DFT results

With rev-vdW-DF2, we obtain for atomic H adsorbed on Ni-terminated δ-Ni2Si(100) (axes b < a < c) precovered with 11.5 H per nm² (cell cross-section 1.05 nm^2) a d_min(H–Ni), adsorbate H to surface Ni of 1.57 angstrom and a d_min(H–Si), adsorbate H to surface Si of 1.71 angstrom.